Calculated properties

[HSE06] Ag1 F1 Sr1 Te1 [P4/nmm], Bi replacing Te, 1 in 8: calculated max. energy gap near EF = 1.260 eV, calculated HOMO-LUMO gap = 0.000 eV, maximum local spin moment = 0.285 Bohr magnetons
[LDA] Sr2ScBiO6 [R-3] (remark: doubtful: it includes the strain energy of another functional's geometry): ΔHf = -2.77 eV/atom
[PBEsol] Ga1 Ru1 [P4/mmm], neutral vacant Ru site, under -1.5% of biaxial strain in the (001) plane, 32-atom cell, Ga-rich: ΔEf = 0.08 eV
[PET-OMat-S (machine-learned potential)] ScNbP [Pnma]: minimum optical phonon frequency ω_min at the Γ point (imaginary modes negative) = 114.9 1/cm
[rVV10] ordered WSe₀.₅Te₁.₅ [Pm], sheet, 4 layers: cleavage energy Ecl = 0.43 J/m²
[MS0] niobium tetratelluride (NbTe₄) [C2/c], Cd replacing Nb, 1 in 6: calculated HOMO-LUMO gap = 0.000 eV
[r²SCAN] Al2 C3 Ta1 Ti4 [R3m]: electronic DOS in a window of about ±0.4 eV centered on the Fermi energy = 0.326 states/eV per atom
[r²SCAN] gadolinium vanadate (GdVO₄) [I4₁/amd]: maximum local spin moment = 6.934 Bohr magnetons
[r2SCAN+rVV10] MgHgTe2 [Pmn21], Ag substituting for Hg, 1 in 8: ΔE_sub = 0.78 eV
[r²SCAN] Mg1 Pt1 Sc1 [P31m], Ag replacing Mg, 1 in 9: electronic DOS in a window of about ±0.4 eV centered on the Fermi energy = 0.693 states/eV per atom
[HSE06] Al1 Sr3 Zn3 [P1̄]: electronic DOS in a window of about ±0.4 eV centered on the Fermi energy = 0.568 states/eV per atom
[r2SCAN+rVV10] Sr4Mg3Zn2 [C2/m], (110) surface, 12.8 Å film: surface energy σ = 0.75 J/m²